Simulation summary

| Compound | System | Functional | Remark | Result |
|---|---|---|---|---|
| the reaction Al(CH3)3Cl* + MoCl4* → Al(CH3)2Cl* + Mo(CH3)Cl4* on Mo(111) | - | harmonic transition-state theory on r2SCAN+rVV10//rev-vdW-DF2 | the same calculation in rev-vdW-DF2 missed its lab check on barriers; the path may rise further; the barrier may be far too high, as the path may not begin at the reactant's lowest pose; only an estimate, as no saddle converged; further bonds break past the saddle | lg(k_f/s⁻¹) at 200 °C, site-normalised, unit coverages 5.7; lg(k_f/s⁻¹) at 300 °C, site-normalised, unit coverages 6.8; lg(k_f/s⁻¹) at 400 °C, site-normalised, unit coverages 7.6; log₁₀(k_−1/s⁻¹), reverse step, per site with θ = 1 for each reacting adsorbate, T = 300 °C -7.2 |
| CH3OH* + O* → CH3O* + OH* over Ru(0001) at an O precoverage of 9.8 per nm² | 1.02 nm² cell | harmonic transition-state theory on optB88-vdW//rev-vdW-DF2 | the same calculation in rev-vdW-DF2 missed its lab check on clean surfaces' barriers | lg(k_f/s⁻¹) at 200 °C, site-normalised, unit coverages 9.7; lg(k_f/s⁻¹) at 300 °C, site-normalised, unit coverages 10.2; lg(k_f/s⁻¹) at 400 °C, site-normalised, unit coverages 10.6; log₁₀(k_−1/s⁻¹), reverse step, per site with θ = 1 for each reacting adsorbate, T = 300 °C 12.1 |
| the reaction Rh(CH2CHCH2)(CO)2* + O* → Rh(CO)2* + CH2CH(CH2)O* on Rh(100) | - | harmonic transition-state theory on optB88-vdW//rev-vdW-DF2 | the same calculation in rev-vdW-DF2 missed its lab check on barriers; the saddle is only one stage's, and another may be higher; a much lower path may exist; DFT didn't follow the whole path | lg(k_f/s⁻¹) at 200 °C, site-normalised, unit coverages 0.0; lg(k_f/s⁻¹) at 300 °C, site-normalised, unit coverages 2.2; lg(k_f/s⁻¹) at 400 °C, site-normalised, unit coverages 3.8; log₁₀(k_−1/s⁻¹), reverse step, per site with θ = 1 for each reacting adsorbate, T = 300 °C 4.9 |
| decomposition of adsorbed CHCHCCHCH to adsorbed CHCHCCHC and adsorbed H on silicon-terminated HfSi(210) (indexed with b < c < a) | - | harmonic transition-state theory on optB88-vdW//rev-vdW-DF2 | the same calculation in rev-vdW-DF2 missed its lab check on barriers | log10(k_1/s⁻¹), forward step, T = 200 °C 3.2; log10(k_1/s⁻¹), forward step, T = 300 °C 5.0; log10(k_1/s⁻¹), forward step, T = 400 °C 6.2; log₁₀(k_−1/s⁻¹), reverse step, per site with θ = 1 for each reacting adsorbate, T = 300 °C 5.9 |